Simulation summary

r2SCAN+rVV10 run on ZnTe, Ag_Zn defect finished: Bader charge of the Ag atom in charge state 0 = 0.11 e, Bader charge of the Ag atom in charge state -1 = 0.09 e
r²SCAN run on Ge, Agᵢ defect finished: Bader charge of the Ag atom in charge state +1 = 0.12 e
r²SCAN run on ordered In₀.₂₅Al₀.₇₅P (P4̄3m), Ag_Al defect, alloy with ordered site occupancies (remark: this charge state isn't settled) finished: Bader charge of the Ag atom in charge state 0 = 0.20 e
r2SCAN+rVV10 run on AgCl (100), top Ag atom (originally bonded to 4 Cl) carrying 2 PMe3, 1.81 nm² supercell (remark: a state is an ion pair, not a neutral adsorbed molecule; a state may be metastable; the whole slab distorted, so it may not be the real surface) finished: Bader charge on Ag = 0.21 e, total net charge on the ligands (Bader) = 0.63 e, outward atomic displacement of Ag = 2.83 Å, N_b(Ag–surface), remaining = 0.0